Computed values

When gaseous SiCl3(OMe)⁺ (doublet, cation of: trichloro(methoxy)silane) is calculated with ωB97X-D3(BJ), the net atomic charge of silicon in the Hirshfeld scheme is 0.46 e, the Hirshfeld q_min(Cl) is 0.02 e, the maximum Hirshfeld atomic charge q_max(Cl) is 0.04 e, the Hirshfeld charge of the OMe group is 0.45 e, the Hirshfeld spin population on the Si atom is 0.01 and the least positive Hirshfeld spin population of any chlorine atom is 0.00.

When gaseous Si(nBu)F2 (name: butyldifluorosilicon) is calculated with ωB97X-D3(BJ), the net atomic charge of silicon in the Hirshfeld scheme is 0.41 e, the Hirshfeld charge on the butyl ligand is 0.00 e, the Hirshfeld net atomic charge on each fluorine is -0.20 e, the Hirshfeld spin population on the Si atom is 0.72, the Hirshfeld spin population on the butyl ligand is 0.16 and the Hirshfeld atomic spin population of each F is 0.06.

We ran ωB97X-D3(BJ) on gaseous Si(nBu)F3⁻ (doublet, anion of: butyltrifluorosilane) (remark: the ion is at best metastable) and found that its net atomic charge of silicon in the Hirshfeld scheme is 0.19 e, its Hirshfeld charge on the butyl ligand is -0.29 e, its Hirshfeld q_min(F) is -0.31 e, its maximum Hirshfeld atomic charge q_max(F) is -0.28 e, its Hirshfeld spin population on the Si atom is 0.66 and its Hirshfeld spin population on the butyl ligand is 0.10.

When gaseous SiMe2(NEt2)⁻ (singlet, anion of: (diethylamido)dimethylsilicon) is calculated with ωB97X-D3(BJ), the net atomic charge of silicon in the Hirshfeld scheme is -0.10 e, the Hirshfeld charge per methyl ligand is -0.26 e and the net charge on the diethylamido moiety from Hirshfeld population analysis is -0.37 e.

When gaseous SiH2Br⁻ (singlet, anion of: bromosilyl radical) is calculated with ωB97X-D3(BJ), the net atomic charge of silicon in the Hirshfeld scheme is -0.28 e, the Hirshfeld net atomic charge on each hydrogen is -0.16 e and the net atomic charge of bromine in the Hirshfeld scheme is -0.41 e.

When gaseous SiF2(SH)⁺ (singlet, cation of: difluoro(sulfanyl)silicon) is calculated with ωB97X-D3(BJ), the net atomic charge of silicon in the Hirshfeld scheme is 0.85 e, the Hirshfeld net atomic charge on each fluorine is -0.08 e and the Hirshfeld charge on the SH ligand is 0.32 e.

When gaseous SiHFClBr⁺ (doublet, cation of: bromochlorofluorosilane) is calculated with ωB97X-D3(BJ), the net atomic charge of silicon in the Hirshfeld scheme is 0.57 e, the net atomic charge of hydrogen in the Hirshfeld scheme is 0.02 e, the net atomic charge of fluorine in the Hirshfeld scheme is -0.12 e, the net atomic charge of chlorine in the Hirshfeld scheme is 0.15 e, the net atomic charge of bromine in the Hirshfeld scheme is 0.39 e and the Hirshfeld spin population on the Si atom is 0.01.

When gaseous SiCl(OMe)3 (name: chlorotrimethoxysilane) is calculated with ωB97X-D3(BJ), the net atomic charge of silicon in the Hirshfeld scheme is 0.51 e, the net atomic charge of chlorine in the Hirshfeld scheme is -0.15 e and the Hirshfeld charge on each methoxy ligand is -0.12 e.

When gaseous SiF3(Me-amd) (name: (N,N'-dimethylacetamidinato)trifluorosilane) is calculated with ωB97X-D3(BJ), the net atomic charge of silicon in the Hirshfeld scheme is 0.52 e, the Hirshfeld q_min(F) is -0.24 e, the maximum Hirshfeld atomic charge q_max(F) is -0.22 e and the Hirshfeld charge on the N,N'-dimethylacetamidinato ligand is 0.15 e.

When gaseous Si(iBu)F3 (name: trifluoro(isobutyl)silane) is calculated with ωB97X-D3(BJ), the net atomic charge of silicon in the Hirshfeld scheme is 0.57 e, the Hirshfeld charge on the isobutyl ligand is 0.01 e and the Hirshfeld net atomic charge on each fluorine is -0.20 e.

We ran ωB97X-D3(BJ) on gaseous SiMe3(NHMe)⁺ (doublet, cation of: trimethyl(methylamino)silane) and found that its net atomic charge of silicon in the Hirshfeld scheme is 0.48 e, its lowest net Hirshfeld charge of an individual CH₃ ligand is 0.00 e, its q_max (Hirshfeld, single CH3 ligand) is 0.01 e, its Hirshfeld charge on the methylamido ligand is 0.50 e, its Hirshfeld spin population on the Si atom is 0.04 and its min. Hirshfeld spin on one Me ligand is 0.00.

When gaseous SiCl2(OMe2)⁺ (doublet, cation of: dichloro(dimethyl ether)silicon) is calculated with ωB97X-D3(BJ), the net atomic charge of silicon in the Hirshfeld scheme is 0.45 e, the Hirshfeld net atomic charge on each chlorine is 0.02 e, the Hirshfeld charge on the dimethyl ether ligand is 0.53 e, the Hirshfeld spin population on the Si atom is 0.68, the Hirshfeld atomic spin population of each Cl is 0.12 and the Hirshfeld spin population on the dimethyl ether ligand is 0.09.

When gaseous SiMe3Br⁺ (doublet, cation of: bromotrimethylsilane) is calculated with ωB97X-D3(BJ), the net atomic charge of silicon in the Hirshfeld scheme is 0.47 e, the lowest net Hirshfeld charge of an individual CH₃ ligand is 0.07 e, the q_max (Hirshfeld, single CH3 ligand) is 0.30 e, the net atomic charge of bromine in the Hirshfeld scheme is 0.10 e, the Hirshfeld spin population on the Si atom is 0.13 and the min. Hirshfeld spin on one Me ligand is 0.04.

We ran ωB97X-D3(BJ) on gaseous SiH3(SMe)⁺ (doublet, cation of: (methanethiolato)silane) and found that its net atomic charge of silicon in the Hirshfeld scheme is 0.44 e, its Hirshfeld charge on each terminal H atom bonded to the central Si is -0.01 e, its Hirshfeld charge on the methanethiolato ligand is 0.60 e, its Hirshfeld spin population on the Si atom is 0.04, its Hirshfeld Nα − Nβ for each terminal H on the central Si is 0 and its Hirshfeld spin population on the methanethiolato ligand is 0.93.

When gaseous SiF3O⁻ (singlet, anion of: trifluorosiloxy radical) is calculated with ωB97X-D3(BJ), the net atomic charge of silicon in the Hirshfeld scheme is 0.42 e, the net atomic charge of oxygen in the Hirshfeld scheme is -0.63 e and the Hirshfeld net atomic charge on each fluorine is -0.26 e.

When gaseous SiI(OMe)3⁻ (doublet, anion of: iodotrimethoxysilane) is calculated with ωB97X-D3(BJ) (remark: the ion is at best metastable), the net atomic charge of silicon in the Hirshfeld scheme is 0.33 e, the net atomic charge of iodine in the Hirshfeld scheme is -0.52 e, the lowest net charge (Hirshfeld) on an individual methoxido ligand is -0.28 e, the highest Hirshfeld charge on a methoxy ligand is -0.26 e, the Hirshfeld spin population on the Si atom is 0.55 and the Hirshfeld spin population on the I atom is 0.27.

We ran ωB97X-D3(BJ) on gaseous SiCpH3⁺ (doublet, cation of: (cyclopentadienyl)silane) and found that its net atomic charge of silicon in the Hirshfeld scheme is 0.41 e, its Hirshfeld charge of the cyclopentadienyl ligand is 0.72 e, its Hirshfeld charge on each terminal H atom bonded to the central Si is -0.04 e, its Hirshfeld spin population on the Si atom is 0.01, its Hirshfeld spin population ρs(Cp) is 0.97 and its Hirshfeld Nα − Nβ for each terminal H on the central Si is 0.

When gaseous SiH(OEt)3 (name: triethoxysilane) is calculated with ωB97X-D3(BJ), the net atomic charge of silicon in the Hirshfeld scheme is 0.49 e, the Hirshfeld charge of the monatomic H ligand on the Si center is -0.08 e, the least positive Hirshfeld charge on one ethoxo ligand is -0.14 e and the most positive Hirshfeld charge on one ethoxo ligand is -0.13 e.

We ran ωB97X-D3(BJ) on gaseous SiH(OMe)2⁻ (singlet, anion of: hydridodimethoxosilicon) and found that its net atomic charge of silicon in the Hirshfeld scheme is -0.12 e, its Hirshfeld charge of the monatomic H ligand on the Si center is -0.17 e and its Hirshfeld charge on each methoxy ligand is -0.36 e.

We ran ωB97X-D3(BJ) on gaseous SiHMe(OEt)2 (name: diethoxy(methyl)silane (DEMS)) and found that its net atomic charge of silicon in the Hirshfeld scheme is 0.45 e, its Hirshfeld charge of the monatomic H ligand on the Si center is -0.09 e, its Hirshfeld fragment charge of the CH3 ligand is -0.07 e and its Hirshfeld charge on each ethoxo ligand is -0.15 e.

We ran ωB97X-D3(BJ) on gaseous SiCl2(OiPr) (name: dichloro(isopropoxo)silicon) and found that its net atomic charge of silicon in the Hirshfeld scheme is 0.33 e, its Hirshfeld q_min(Cl) is -0.13 e, its maximum Hirshfeld atomic charge q_max(Cl) is -0.12 e, its q_Hirshfeld(OiPr) is -0.09 e, its Hirshfeld spin population on the Si atom is 0.66 and its Hirshfeld atomic spin population of each Cl is 0.11.

When gaseous Si(NMe2)(OEt) (name: (dimethylamido)(ethoxo)silicon) is calculated with ωB97X-D3(BJ), the net atomic charge of silicon in the Hirshfeld scheme is 0.20 e, the Hirshfeld partial charge of the N(CH3)2 ligand is -0.06 e and the Hirshfeld fragment charge of the ethoxido ligand is -0.14 e.

When gaseous SiH(vinyl)⁻ (doublet, anion of: hydrido(vinyl)silicon) is calculated with ωB97X-D3(BJ), the net atomic charge of silicon in the Hirshfeld scheme is -0.41 e, the Hirshfeld charge of the monatomic H ligand on the Si center is -0.16 e, the q_Hirshfeld(vinyl) is -0.43 e, the Hirshfeld spin population on the Si atom is 0.72, the Hirshfeld spin on the terminal H bound directly to the central Si is 0.03 and the vinyl ligand spin population (Hirshfeld analysis) is 0.26.

When gaseous SiMe2(OiPr)⁺ (singlet, cation of: isopropoxodimethylsilicon) is calculated with ωB97X-D3(BJ), the net atomic charge of silicon in the Hirshfeld scheme is 0.72 e, the Hirshfeld charge per methyl ligand is 0.09 e and the q_Hirshfeld(OiPr) is 0.08 e.